DFT results

PET-OMat-S (machine-learned potential) predicts that the Mg-Ti-Rh compound Mg3TiRh4 [P4/mmm, #123] has a Hill shear modulus of 64.31 GPa, a Young's modulus (Voigt–Reuss–Hill average) of 166.1 GPa, a second-order elastic constant C11 of 227.0 GPa, a second-order elastic constant C12 of 84.79 GPa, a second-order elastic constant C13 of 92.85 GPa and a second-order elastic constant C33 of 199.6 GPa.